Within MEAM (force field), AlN (uniaxial [1-100] strain of -1.5%) is found to have an E(ε) − E(0) of 1.318 meV/atom and a σ_uniaxial (tensile > 0) of -2.562 GPa.
zinc-blende SiC (uniaxial [111] strain of +3%) was studied in DFT-LDA, where its E(ε) − E(0) equals 14.42 meV/atom and its σ_uniaxial (tensile > 0) equals 15.65 GPa.
antifluorite Na2Se ((001)-plane biaxial strain: +3%, cell clamped out of plane) was studied in SevenNet-0 (machine-learned potential), where its E(ε) − E(0) equals 7.938 meV/atom and its average of the two in-plane principal stresses (tension taken as positive) equals 1.457 GPa.
GaAs (biaxial ε∥ = +4.5%, (001) plane) was studied in GFN1-xTB (tight binding), where its E(ε) − E(0) equals 21.98 meV/atom and its average of the two in-plane principal stresses (tension taken as positive) equals 3.091 GPa.